Simulation summary

crystal & symmetry & system & functional & me* [m₀] \\
\hline
tetragonal Pb4SnTe5 & No. 139 & - & PBEsol & 0.12 \\
Ba2Mg2AsPO & Cmcm & - & r2SCAN & 0.24 \\
CdGa2GeO6 & C2/c & - & r²SCAN+D3(BJ) & 0.30 \\
monoclinic Cs2Ga2As2O & No. 12 & - & OFR2 & 0.30 \\
Lu2ZrO5 & Cmcm & - & r²SCAN+D3(BJ) & 0.49 \\
rhombohedral Cs2K2HgSb2 & No. 166 & - & TM & 0.27 \\
triclinic MgBeGe2P3Sb & No. 1 & - & HSE06 & 0.24 \\
triclinic SrGe2O5 & No. 2 & - & PBEsol & 0.33 \\
monoclinic K2CaBr4 & No. 12 & - & LDA & 0.73 \\
monoclinic In2GaP2As & No. 8 & - & r²SCAN+D3(BJ)-ATM & 0.07 \\
monoclinic PbGeI4 & No. 12 & sheet, 3L & LDA & 0.23 \\
monoclinic ScSbS3 & No. 12 & - & HSE06+D3(BJ) & 0.63 \\